Calculated properties

orthorhombic AlNbO$_{4}$ (Cmmm, #65), uniaxial strain ∥ [100]: +1.5% / SCAN / energy relative to the unstrained structure 3.931 meV atom⁻¹ / uniaxial tensile stress (negative in compression) 8.783 GPa
A-type La$_{2}$O$_{3}$, uniaxial strain ∥ [11$\bar{2}$0]: +3% / PET-OMAD-S (machine-learned potential) (remark: doubtful: it relaxed to a cell whose proportions differ from the given one's by over 8%) / energy relative to the unstrained structure 7.820 meV atom⁻¹ / uniaxial tensile stress (negative in compression) 3.080 GPa
monoclinic AlB$_{3}$N$_{4}$ (Pm, #6), uniaxial strain ∥ [001]: -1.5%, transverse dimensions constant / r2SCAN+rVV10 / energy relative to the unstrained structure 2.426 meV atom⁻¹ / uniaxial tensile stress (negative in compression) -6.219 GPa
hexagonal Al$_{4}$MgSr (P6/mmm, #191), uniaxial strain ∥ [11$\bar{2}$0]: +2%, transverse dimensions constant / r2SCAN (remark: doubtful: the k-mesh, or the interpolation on it, may be too coarse) / energy relative to the unstrained structure 2.028 meV atom⁻¹ / uniaxial tensile stress (negative in compression) 1.394 GPa
chalcopyrite CuInTe$_{2}$, -1.5% biaxial strain parallel to (110) / PET-OMAD-S (machine-learned potential) / energy relative to the unstrained structure 3.494 meV atom⁻¹ / mean biaxial stress (tension positive) -1.280 GPa
rhombohedral Hg$_{3}$Mg$_{2}$Se$_{3}$Te$_{2}$ (R3m, #160), -3% biaxial strain parallel to (0001) / PET-OMAD-S+D3(BJ) (machine-learned potential) / energy relative to the unstrained structure 12.12 meV atom⁻¹ / mean biaxial stress (tension positive) -2.180 GPa
rhombohedral In$_{2}$O$_{6}$SnZn (R3, #146), uniaxial strain ∥ [0001]: -1.2% / MACE-MPA-0 (machine-learned potential) / energy relative to the unstrained structure 0.871 meV atom⁻¹ / uniaxial tensile stress (negative in compression) -1.864 GPa
trigonal Se, uniaxial strain ∥ [1$\bar{1}$00]: -0.75% / r2SCAN+D3(BJ) (remark: doubtful: it relaxed to a cell whose proportions differ from the given one's by over 8%) / energy relative to the unstrained structure 0.051 meV atom⁻¹ / uniaxial tensile stress (negative in compression) -0.085 GPa
tetragonal AgTi$_{2}$ (I4/mmm, #139), uniaxial strain ∥ [100]: +2% / MACE-MPA-0 (machine-learned potential) / energy relative to the unstrained structure 2.947 meV atom⁻¹ / uniaxial tensile stress (negative in compression) 2.665 GPa
tetragonal CeMgSn (I4/mmm, #139), +1% biaxial strain parallel to (100) / PET-OMat-S (machine-learned potential) / energy relative to the unstrained structure 1.516 meV atom⁻¹ / mean biaxial stress (tension positive) 0.852 GPa
rhombohedral Al$_{4}$InN$_{5}$ (R$\bar{3}$m, #166), -1.6% biaxial strain parallel to (0001) / PBEsol / energy relative to the unstrained structure 9.632 meV atom⁻¹ / mean biaxial stress (tension positive) -10.66 GPa
Mg2SnSiN4 (I-42m), -4.5% uniaxial strain along [100], other dimensions held / PBEsol / energy relative to the unstrained structure 16.43 meV atom⁻¹ / uniaxial tensile stress (negative in compression) -9.725 GPa
MgCdSTe (R3m), +1% biaxial strain in the (0001) plane / MS1 / energy relative to the unstrained structure 1.360 meV atom⁻¹ / mean biaxial stress (tension positive) 0.832 GPa
cubic AlCo$_{2}$Fe (Fm$\bar{3}$m, #225), uniaxial strain ∥ [111]: +0.75% / EAM (force field) / energy relative to the unstrained structure 0.512 meV atom⁻¹ / uniaxial tensile stress (negative in compression) 1.772 GPa
monoclinic Ba$_{2}$PbSSe$_{3}$Sn (Pm, #6), uniaxial strain ∥ [001]: +2%, transverse dimensions constant / PBEsol / energy relative to the unstrained structure 1.714 meV atom⁻¹ / uniaxial tensile stress (negative in compression) 0.851 GPa
tetragonal KLi$_{2}$RbSe$_{2}$ (P4mm, #99), -1.5% biaxial strain parallel to (110) / PBEsol+D3(BJ) / energy relative to the unstrained structure 2.559 meV atom⁻¹ / mean biaxial stress (tension positive) -1.196 GPa
HP-Bi$_{2}$O$_{3}$, +1.6% biaxial strain parallel to (10$\bar{1}$0) / r2SCAN / energy relative to the unstrained structure 2.311 meV atom⁻¹ / mean biaxial stress (tension positive) 1.353 GPa
cubic InN$_{4}$Sc$_{3}$ (Pm$\bar{3}$m, #221), uniaxial strain ∥ [111]: -3% / PBEsol / energy relative to the unstrained structure 11.82 meV atom⁻¹ / uniaxial tensile stress (negative in compression) -10.71 GPa
delafossite CuO$_{2}$Y (R$\bar{3}$m, #166), uniaxial strain ∥ [11$\bar{2}$0]: -2% / PET-MAD-S 1.6+D3(BJ) (machine-learned potential) / energy relative to the unstrained structure 2.935 meV atom⁻¹ / uniaxial tensile stress (negative in compression) -3.108 GPa
monoclinic AgBa$_{2}$Cd$_{2}$CuS$_{5}$ (Cm, #8), +0.75% biaxial strain parallel to (001) / MACE-MPA-0+D3(BJ) (machine-learned potential) / energy relative to the unstrained structure 0.676 meV atom⁻¹ / mean biaxial stress (tension positive) 0.611 GPa
orthorhombic Cu$_{2}$NiSc$_{3}$ (Cmmm, #65), +3% biaxial strain parallel to (001) / r2SCAN+rVV10 (remark: doubtful) / energy relative to the unstrained structure 13.41 meV atom⁻¹
trigonal CdCl$_{6}$KSb (P312, #149), -2% biaxial strain parallel to (0001) / SevenNet-0+D3(BJ) (machine-learned potential) / energy relative to the unstrained structure 2.392 meV atom⁻¹ / mean biaxial stress (tension positive) -0.620 GPa
trigonal Cd$_{2}$MgO$_{3}$ (P$\bar{3}$m1, #164), -0.75% biaxial strain parallel to (0001) / N12 / energy relative to the unstrained structure 1.142 meV atom⁻¹ / mean biaxial stress (tension positive) -1.833 GPa
W4S3Se5 (P3m1), -2.4% biaxial strain in the (0001) plane / r2SCAN+D3(BJ) / energy relative to the unstrained structure 19.66 meV atom⁻¹ / mean biaxial stress (tension positive) -6.993 GPa